Be2 Cd3 S1 Te4 [No. 8], under +4.5% shear between [010] and [100] by HISS => calculated smallest direct gap 2.314 eV, hole conductivity effective mass (directional harmonic mean) 0.335 mₑ
Al1 Co1 Sn1 [No. 62], lattice fixed to that of CoAlGe by vdW-DF-C09 => near-Fermi-level density of states (DOS, window half-width ≈ 0.4 eV) 0.498 states/eV per atom
Co1 Ni5 Pt2 [No. 139] by OFR2 (remark: doubtful: it includes the strain energy of another functional's geometry) => E_form 0.0 eV per atom
C16H10HgN4O2 [No. 2] by rVV10 => calculated electronic band gap 1.8 eV
Ca2 Ge1 S4 [No. 11], under uniaxial strain of -2.4% in the [001] direction by DFT-PBEsol => calculated smallest direct gap 1.995 eV
Cd1 Cu2 Ge1 S3 Se1 [No. 8], 50% unlike-species pairs, Cm ordering by BLYP (remark: doubtful: it includes the strain energy of another functional's geometry) => configurational energy relative to the ordered Cm structure containing 67% unlike pairs 19.58 meV per atom
Al1 Na1 Se4 Ti1 [No. 82] by DFT-HSE06 => E_form -1.1 eV per atom
Cu5 Si1 Sn1 [No. 123], ε = -3% along [110], all other strain components zero by PET-OMat-S (machine-learned potential) => ΔE vs. the undeformed cell 6.189 meV per atom, longitudinal stress in uniaxial tension (+) or compression (−) -4.905 GPa
Hf1 Mo2 Si4 Zr3 [No. 38], under biaxial strain of -1% in the (001) plane by r²SCAN+SOC => near-Fermi-level density of states (DOS, window half-width ≈ 0.2 eV) 0.314 states/eV per atom
Cd2 Mg3 Se6 Zn1 [No. 156] by DFT-PBEsol => hole conductivity effective mass (directional harmonic mean) 0.380 mₑ, G_H 15.53 GPa, modulus of elasticity (Hill average) 42.31 GPa, single-crystal elastic constant C11 72.69 GPa, single-crystal elastic constant C12 42.67 GPa
Fe4 Ir1 Pd3 [No. 123] by DFT-r2SCAN => total magnetic moment per atom 1.8 μ_B/atom
LaSmBiO2 [P4/mmm] by MACE-MPA-0 (machine-learned potential) => E_form -2.8 eV per atom